## Sc3Zn2Ga4 (space group C2/m)
DFT-r2SCAN results
mean interband ε″ (800–2500 nm): 22

## Mo3RhB3 (space group Cmcm)
DFT-r2SCAN results
mean interband ε″ (800–2500 nm): 56

## La4P3 (space group R-3m)
r2SCAN+rVV10 results
mean interband ε″ (800–2500 nm): 17

## Ir2ZnAl8 (space group C2/m)
DFT-r2SCAN results
mean interband ε″ (800–2500 nm): 32

## Sc6Ge2SiTe3 (space group C2/m)
DFT-r2SCAN results
mean interband ε″ (800–2500 nm): 14

## Ho3Ag4Sn4 (space group Immm)
DFT-r2SCAN results
mean interband ε″ (800–2500 nm): 20

## FeIrGa (space group P-62m)
DFT-r2SCAN results
mean interband ε″ (800–2500 nm): 35

## Cu2Au8Sn (space group C2/m)
DFT-r2SCAN results
mean interband ε″ (800–2500 nm): 47

## MgZr6Bi2 (space group P-62m)
DFT-r2SCAN results
mean interband ε″ (800–2500 nm): 29

## MgPd4PtSb (space group P4/mmm)
DFT-r2SCAN results
mean interband ε″ (800–2500 nm): 34

## Nb4InSnC2 (space group P-6m2)
DFT-r2SCAN results
mean interband ε″ (800–2500 nm): 35

## ScTiGe (space group I4/mmm)
DFT-r2SCAN results
mean interband ε″ (800–2500 nm): 21

## BaMg2Pt2 (space group I4/mmm)
DFT-r2SCAN results
mean interband ε″ (800–2500 nm): 28

## Mg3Zn13 (space group Amm2)
DFT-r2SCAN results
mean interband ε″ (800–2500 nm): 74

## Sc5Ge2Bi2 (space group Cmce)
DFT-r2SCAN results
mean interband ε″ (800–2500 nm): 21

## HoIrSi (space group Pnma)
DFT-r2SCAN results
mean interband ε″ (800–2500 nm): 22